Calculated properties

r2SCAN on HSE06 geometries gives Ga on Si's site next to Ga on Si's site in diamond cubic Si (Fd-3m) (charge -1, spin 1/2, about D3d symmetry, nucleus: Si with 4 Si at 2.35 to 2.36 Å, 3.75 Å from the atom with the most spin, mean of 6 alike) (remark: the isotropic part lacks core polarization) an isotropic HFCC of ²⁹Si of -21.0 MHz and an anisotropic HF interaction constant b for ²⁹Si (defined by A∥ = a + 2b) of -4.03 MHz.

r2SCAN on HSE06 geometries predicts that interstitial B (B_i) in 4H-SiC (4H polytype, charge +2, spin 1/2, about C3v symmetry, nucleus: Si with 4 C at 1.87 to 1.94 Å, 2.46 Å from the atom with the most spin, mean of 3 alike) (remark: the isotropic part lacks core polarization) has an isotropic HFCC of ²⁹Si of -46.1 MHz and an anisotropic HF interaction constant b for ²⁹Si (defined by A∥ = a + 2b) of -2.11 MHz.